Calculated properties

PBEsol+DMFT run on Al₃Ni₂ (P6₃/mmc) finished: maximum dynamically screened moment of a d shell in the paramagnetic state = 0.026 Bohr magnetons, maximum instantaneous local moment of a d shell = 0.931 Bohr magnetons, quasiparticle mass renormalization = 1.093
PET-OMAD-S (machine-learned potential) run on Hg₃MgS₄ (P-43m) finished: G_Hill = 15.63 GPa, Hill Young's modulus EH = 43.01 GPa, single-crystal elastic constant C11 = 68.80 GPa, single-crystal elastic constant C12 = 52.29 GPa, single-crystal elastic constant C44 = 23.92 GPa, Poisson's ratio (Voigt–Reuss–Hill average) = 0.376
DFT-r2SCAN run on cubic O₂Zn, (001) biaxial strain, ε = -4.5% (remark: without LO-TO splitting) finished: highest Γ-point phonon frequency = 910 1/cm
CHGNet 0.3.0 (machine-learned potential) run on HfS (I41md) (remark: without LO-TO splitting) finished: highest Γ-point phonon frequency = 265 1/cm
optPBE-vdW run on BrIIn₂Te₂ (Cm) finished: E_f = -0.61 eV/atom
DFT-PBEsol run on Ga₂NbO₈Ta (P2) (remark: doubtful) finished: electron effective mass = 1.09 m_0
DFT (LDA) run on Mg₄O₅Zn (Immm) finished: calculated Eg (direct) = 3.604 eV
DFT-HSE06 run on CsFr₃H₄Pt₂ (Amm2), (100) biaxial strain, ε = -1.5% finished: a-axis lattice constant = 6.447 Å, unit cell dimension b = 6.324 Å, cell parameter along the c axis = 13.47 Å, density ρ = 7.230 g cm⁻³, mean nearest-neighbour (NN) spacing = 2.266 Å, shortest Fr–neighbor distance in the first coordination shell = 3.166 Å